RuCo₄Ag₃ (space group No. 47) | DFT (PBEsol) | heat of formation: 0.5 eV per atom
Pd₅Cu₂Sb (space group No. 139) | HSE06 hybrid DFT (remark: doubtful: it includes the strain energy of another functional's geometry) | heat of formation: -0.4 eV per atom
Sr₂HfSnO₆ (space group No. 123) | DFT-LDA (remark: doubtful: it includes the strain energy of another functional's geometry) | heat of formation: -3.2 eV per atom
Sc₂Co₄SnGe (space group No. 129) | PET-OMat-S (machine-learned potential) | heat of formation: -0.4 eV per atom
YMnGe₂ (space group No. 63) | r2SCAN meta-GGA (remark: not the ground state; doubtful) | heat of formation: -0.5 eV per atom
Y₂Au₃Si (space group No. 25) | MACE-MPA-0 (machine-learned potential) | heat of formation: -0.8 eV per atom
ScAsSb (space group No. 129) | DFT-LDA (remark: doubtful: it includes the strain energy of another functional's geometry) | heat of formation: -0.6 eV per atom
TiZrBi (space group P4/nmm) | RPA@r²SCAN (remark: doubtful: it includes the strain energy of another functional's geometry) | heat of formation: -0.2 eV per atom